Simulation summary

Q: What does GGA-PBE give for trigonal ZnCd2Te3 (P3m1)?
A: The volume is 34 Å³ per atom.

Q: What does rSCAN give for the (001) surface of monoclinic ZrO2 (P21/c) (8.0 Å film)?
A: The electron affinity is 3.2 eV.
Measurements on ZrO2 (phase not stated) find an electron affinity of 2.4 eV.

Q: What does PBE+D3(BJ) give for a phosphorus atom occupying a tellurium lattice site (P_Te) (site 8 of 8) in monoclinic SnMo2WTe8 (Pm) (1 of 16 replaced)?
A: The density of states within about 0.4 eV of the Fermi level is 0.471 states/eV per atom.

Q: What does GGA-PBEsol give for the (001) surface of W2MoSi6 (C222) (19.9 Å film)?
A: The work function is 4.3 eV.

Q: What does DFT-LDA give for a neutral native manganese interstitial (Mn_i) in tetragonal MnMg3Te4 (P-4m2) (32-atom simulation cell) (remark: doubtful: the moment doesn't fit the electron count, so bands are partly filled on this k-mesh)?
A: The net spin moment of the cell is 3.965 μB and the largest spin moment on one atom is 3.821 μB.

Task: estimate the DFT-LDA result for orthorhombic NbRuO4 (Cmmm).
Answer: calculated band gap 0.0 eV

Q: What does GGA-PBE give for hexagonal Sc5Lu3Te (P-62m)?
A: The energy of formation is -0.3 eV per atom.

Task: estimate the RPBE result for FeB-type HfSi (Pnma).
Answer: density of states within about 0.4 eV of the Fermi level 0.295 states/eV per atom

Task: estimate the GGA-PBE result for cubic IrCo3C (Pm-3m).
Answer: density of states within about 0.4 eV of the Fermi level 1.404 states/eV per atom, spin polarisation near the Fermi level -34.60 % and largest spin moment on one atom 1.317 μB

Q: What does RPBE give for a copper atom occupying a germanium lattice site (Cu_Ge) in tetragonal MoGeSi (I4mm) (x_Cu = 20%)?
A: The density of states within about 0.4 eV of the Fermi level is 0.431 states/eV per atom.

Q: What does PBEsol+D3(BJ) give for rhombohedral AlIn3O6 (R3)?
A: The calculated band gap is 1.7 eV.

Task: estimate the PBE+D3(BJ) result for a 2D sheet of rhombohedral BiYSSe2 (R3m) (2-layer slab).
Answer: calculated smallest direct gap 0.762 eV

Q: What does r²SCAN+SOC give for Cu substituting for Au (next to 6 Ga and 3 Zn) in AuZnGa (P31m) (1 in 9)?
A: The density of states within about 0.4 eV of the Fermi level is 0.270 states/eV per atom.

Task: estimate the GGA-PBEsol result for monoclinic ZnS (Cm).
Answer: lattice constant a 6.559 Å, lattice constant b 3.787 Å and lattice constant c 15.64 Å

Task: estimate the GGA-PBEsol result for neutral gallium on the aluminum site (Ga_Al) (site 2 of 3) in rhombohedral Al3GaO6 (R3) (40-atom supercell, referenced to the pure elements).
Answer: defect formation energy 3.1 eV

Q: What does PET-MAD-S 1.6+D3(BJ) (machine-learned potential) give for tetragonal AlLiO2 (001) (P41212) (6.3 Å thick)?
A: The surface energy is 2.0 J/m².